Computed values

compound  space group  functional  mixing enthalpy with respect to Cmcm MgHf$_{2}$O$_{5}$ and Cmcm ZnHf$_{2}$O$_{5}$ [meV per atom]
Hf$_{4}$MgO$_{10}$Zn  Amm2  DFT-PBEsol  0.110